r2SCAN run on Nb3TaV (C2/m, no. 12) finished: density of states at the Fermi level with spin-orbit coupling = 1.07 per eV per atom, cohesive energy Ec including the spin-orbit interaction = 6.22 eV atom⁻¹
r2SCAN run on Ga2Ta3 (P4/mbm, no. 127) finished: density of states at the Fermi level with spin-orbit coupling = 0.31 per eV per atom
r2SCAN run on AsHfZr (Pnma, no. 62) finished: density of states at the Fermi level with spin-orbit coupling = 0.69 per eV per atom
r2SCAN run on HfZrAs2 (P63mc) finished: density of states at the Fermi level with spin-orbit coupling = 0.31 per eV per atom